First-principles data

F at the bcc-W Σ17 (530)[001] symmetric tilt grain boundary, one solute atom per 0.88 nm² / DFT (r2SCAN) (remark: only its sign was checked against measurements; a lower, rearranged form isn't counted) / ΔW_sep per solute atom (Rice-Wang), as-cleaved solute site, negative for embrittlement: -3.02 eV / areal change in separation energy caused by the solute, with no solute rearrangement to other sites on the fracture surface: -0.55 J m-2
m-hafnia, copper-tin pair (Cu_i–Sn_Hf), charge 0, spin 1/2, about C1 symmetry, nucleus: O with 3 Hf at 2.12 to 2.26 Å and 1 Sn at 2.21 Å, 2.21 Å from the atom with the most spin / r²SCAN on HSE06 geometries (remark: this charge is never the stable one) / oxygen-17 quadrupole coupling constant (QCC): -1.97 MHz / N↑ − N↓ in the atom's Voronoi cell: 0.052 electrons
porous organosilicate glass (SiCOH) with a CH3:Si ratio of 2:3 (Si27C18O45H54 model), reaction Si-CH3 + HBr → Si-Br + CH4 of one molecule with one Si-CH3 bond, at one 1.84 Å bond picked for a low transition state, with the attacked Si bonded to 3 O and 1 C, and the leaving C to 3 H and 1 Si at angles of 111°, 111° and 112° to the bond / transition-state theory on r²SCAN+rVV10 (remark: not checked against measurements; the glass is a bond-switching model; no tunnelling or back reaction) / common logarithm of the preexponential factor A in s⁻¹ (T = 25 °C, zero-point contribution included): 11.6 / log₁₀ k (k in s⁻¹, from the reactant complex, 400 °C): -0.5 / lg r at 400 °C (reaction frequency r per bond in s⁻¹, gas uptake equilibrated at 1 bar): -4.5 / common logarithm of the preexponential factor A in s⁻¹ (T = 400 °C, zero-point contribution included): 12.0 / log₁₀ k (k in s⁻¹, from the reactant complex, 900 °C): 4.9 / lg r at 900 °C (reaction frequency r per bond in s⁻¹, gas uptake equilibrated at 1 bar): -0.1
reaction Ti(C6H6)2* → Ti(cyclo[CCHCHCHCHCH])(C6H6)* + H* on Si-terminated C54-TiSi2(111) precovered with 7.7 CH3 per nm², 1.82 nm² cell / r²SCAN+rVV10//rev-vdW-DF2 (remark: the same calculation in rev-vdW-DF2 missed its lab check on clean surfaces' barriers; the surface itself rearranges; the layer rearranges into a higher form than its reference, and a lower one may exist; the barrier may be too low, as DFT didn't follow the whole path) / activation energy from the adsorbed reactant: 2.39 eV / transition-state energy referenced to the vapor-phase reactant: 1.79 eV
Ge(111) surface with H termination, reaction GeCl2(g) + H* → GeHCl2* (insertion in a surface bond) at a surface Ge atom, 1.25 nm² cell / r²SCAN+rVV10 / Ge-Ge bond length of the newly formed bond in the product: 2.43 Å / length of the newly formed Ge-H bond in the product: 1.53 Å
monolayer of SnS2 atop a polar Ga2S3 monolayer isostructural with α-In2Se3, 1×1 on 1×1 cells, the polar layer strained to fit, the polar layer's dipole towards SnS2, which lies on its fourfold side / rev-vdW-DF2 (remark: not checked against measurements; this method probably binds layers somewhat too strongly) / interlayer BE: 16.46 meV Å⁻²
ordered GeSe0.25S0.75 (space group P-1, triclinic), interstitial carbon (C_i), an ordered alloy / DD-RSH-CAM (remark: a lower state may be missing; a charge may not be stable; this method missed its lab check) / trap level E_t − E_v (2+/+): 0.37 eV / trap depth E_c − E_t (2+/+): 1.20 eV / trap level E_t − E_v (+/0): 0.44 eV / trap depth E_c − E_t (+/0): 1.13 eV
2H-MoSe2 (space group P63/mmc) with Fe replacing 4.17% of the Mo atoms (6.7×10²⁰ cm⁻³), bulk layered crystal, periodic array of neutral dopants, at the undoped r2SCAN+rVV10 lattice, site symmetry mm2, no spin-orbit coupling / r²SCAN on r²SCAN+rVV10 geometries (remark: not checked against measurements; another form is close in energy, and other methods may prefer it) / calculated centroid of the second-lowest majority-spin impurity band in the band gap, measured from the valence band maximum: 0.63 eV / calculated onset of the second-lowest majority-spin impurity band in the band gap above the VBM: 0.39 eV / calculated E_top of the second-lowest majority-spin gap impurity band, referenced to E_V: 0.85 eV / filled fraction of the second-lowest in-gap impurity band (majority spin): 0.0 % / Fe-projected weight of the second-lowest majority-spin impurity band within the bandgap: 29 % / share of the second-lowest majority-spin intragap impurity band carried by the host atoms adjacent to the Fe dopant: 34 %
WSe2, recoiling W atom, 2H polytype, bonded to 6 Se, 150-atom cell at 0 K, at r2SCAN+rVV10's lattice, kicked about 3° off [0001], 48° from pointing at a bonded neighbour, on a line that passes 0.2 Å from the Se atom 4.9 Å ahead / r²SCAN molecular dynamics / maximum PKA displacement at a recoil energy of 6.91 eV: 0.85 Å / maximum PKA displacement at a recoil energy of 11.9 eV: 1.28 Å / maximum PKA displacement at a recoil energy of 14.3 eV: 1.57 Å / maximum PKA displacement at a recoil energy of 15.7 eV: 1.87 Å / maximum PKA displacement at a recoil energy of 17.2 eV: 2.97 Å
amorphous In-Zn oxide (In:Zn = 5:1), In atom (bonded to 6 O at 2.15 to 2.28 Å), defect-free, quenched sample 4 / r²SCAN with semicore states (remark: such values missed their lab check, which had only other elements; a learned potential made the glass) / indium-115 quadrupolar coupling C_Q: -87 MHz
amorphous indium zinc oxide with an atomic In:Zn ratio of 1:2, O atom (bonded to 2 In and 2 Zn; 3.66 Å from the defect) at an O vacancy (charge +2; the missing O was bonded to 2 In and 2 Zn; nearest metals Zn at 1.9 Å, In at 1.9 Å, Zn at 2.0 Å, In at 2.5 Å and Zn at 3.0 Å) / DFT (r2SCAN) (remark: such values missed their lab check; a learned potential made the glass) / ¹⁷O quadrupolar coupling constant C_Q: 1.37 MHz / asymmetry parameter of the nuclear quadrupole interaction: 0.43
gas-phase abstraction Co(EtCp)2 + OH → Co(cyclo[C(CH2CH2)CHCHCHCH])(EtCp) + H2O / ωB97X-D3(BJ) (remark: a species has a lower, rearranged form) / Hirshfeld atomic charge of cobalt in product 1: 0.11 e
Si-N bond cleavage in Si(NH2)F2-NHSiH3 (silicon nitride cluster model) by HO2⁻ in water, O-O bond of HO2⁻ retained, 3 further explicit waters, etchant at 1 mol/L, associative path / PBE0-D3(BJ)/SMD//B3LYP-D4 (remark: this method missed its lab check; the change with temperature is unreliable; ωB97M-V's Si-N barriers are far below those from measured etch rates) / log10 of the reaction rate per bond in 1/s from the Eyring equation at 80 °C with 1 M etchant: 6.5
zinc-blende gallium arsenide, rhenium-on-gallium substitution (ReGa), charge 0, atom: As with 1 Re at 2.40 Å and 3 Ga at 2.48 Å, 2.4 Å from the defect / PBEsol ΔSCF on r²SCAN geometries (remark: such values missed their lab check; one k-point can split like atoms by about 0.3 eV) / ΔE_B(As 3d) relative to the perfect crystal: -0.09 eV
excess chlorine atom in a-W36Si14N50, in one cell, at the most stable site, with nearby atoms W 2.51, N 2.67, N 2.69, W 2.72, N 2.82 Å away, without zero-point energy / DFT (r2SCAN) (remark: not checked against measurements; a cell of the glass isn't fully settled; a learned potential made the glass) / solution energy E_s per dissolved atom at the energetically preferred site, from Cl2 gas: -1.13 eV
SiO2(101) (α-cristobalite, 4.9 single silanols/nm²), band of the torsion of OH bonded to Si (one mode per cell) at the reacting site after the step O-HfCl3* + iPrOH → O-HfCl2(OiPr)* + HCl (earlier: HfCl4 binds at O-H and loses Cl as HCl), 1.6 nm² cell / r²SCAN+rVV10 (remark: not checked against measurements; the product may have lower forms) / integrated IR absorption intensity per cell, polarised along the surface normal: 2.8 km/mol
amorphous gallium zinc oxide with an atomic Ga:Zn ratio of 2:1, O atom (of a hydroxyl; neighbours Ga at 1.85 Å (which has 4 O), Ga at 2.09 Å (5 O); H at 0.987 Å; 0.99 Å from the defect) at interstitial H (charge +1; as a hydroxyl; nearest metals Ga at 2.3 Å, Ga at 2.4 Å, Ga at 2.6 Å, Zn at 2.6 Å and Zn at 3.0 Å) / LAK with a full core hole on r²SCAN geometries (remark: such values missed their lab check; a learned potential made the glass) / O K-edge absorption onset shift relative to the same atom without the defect: 1.28 eV / shift in the center of gravity of the O K-edge absorption relative to the same atom without the defect: 0.41 eV
first-order saddle point on the gas-phase protolysis pathway from RhCl3 + PH3 to Rh(PH2)Cl2 + HCl, singlet path / ωB97X-D3(BJ) / distance between the Rh and Cl atoms of the bond being broken: 2.43 Å / MBO of the breaking Rh–Cl bond: 0.56 / distance between the H and P atoms of the bond being broken: 1.75 Å / MBO of the breaking H–P bond: 0.41 / interatomic distance R(Rh-P) of the incipient bond: 2.21 Å / Mayer bond order of the forming Rh-P bond: 1.10
protonolysis reaction ScBr3 + CH3C(O)OH → Sc(CH3C(O)O)Br2 + HBr in the gas phase / ωB97M-V//ωB97X-D3(BJ) / transmission coefficient κ (Eckart tunneling, highest TS, 100 °C): 1 / transmission coefficient κ (Eckart tunneling, highest TS, 200 °C): 1 / transmission coefficient κ (Eckart tunneling, highest TS, 300 °C): 1 / transmission coefficient κ (Eckart tunneling, highest TS, 400 °C): 1
fluorinated bixbyite In2O3(111), with 3.4 F per nm², ligand transfer F* + Ga(NMe2)3 → NMe2* + GaF(NMe2)2, which hands NMe2 to a top In atom (originally bonded to 3 O and 3 F), 1.78 nm² cell / r²SCAN+rVV10 / Bader charge of the reacting F at the TS: -0.80 e / Bader charge of the reacting Ga at the TS: 1.82 e / Bader charge of the reacting N at the TS: -1.12 e
aluminum (space group Fm-3m, cubic), substitutional copper atom (CuAl) / optB86b-vdW on r²SCAN geometries (remark: not checked against measurements) / E_sol(Cu) vs. bulk Cu: -0.18 eV
the aqueous cleavage of the Nb-N bond of NbO(OH)2-NHNbO(OH)2 (a cluster model of the oxidised surface of a nitride of Nb) by OH⁻, 3 further explicit waters, etchant at 1 mol/L, hydrolysis / ωB97M-V/C-PCM//B3LYP-D4 (remark: this method missed its lab check; the change with temperature is unreliable; the metal has fewer neighbors than in many solids, so may react far more easily than its film; the metal may hold too few waters; ωB97M-V's barriers on metals are below measured ones; forms with a further bridge, which can be much lower, were left out) / log10 of the reaction rate per bond in 1/s from the Eyring equation at 80 °C with 1 M etchant: 9.9
exchange reaction MoF5(g) + SiH2I2(g) → MoF4I(g) + SiH2FI(g) / CCSD(T)//ωB97X-D3(BJ) (remark: not checked against measurements) / enthalpy of reaction at 298 K: -73.9 kJ mol⁻¹
clean Rh(111) surface, surface Rh atom (bonded to 9 Rh, and to C of the adsorbate; 0.1 Å above the adsorbate-free surface's top heavy atom) beside the adsorbed product of the step Me* → CH2* + H* (earlier: Me is adsorbed alone), coverage 1.01 per nm² / r²SCAN on r²SCAN+rVV10 geometries (remark: the product may have lower forms) / ground-state Bader charge of Rh: 0.06 e / final-state Bader charge of Rh, including the core-hole charge: -0.07 e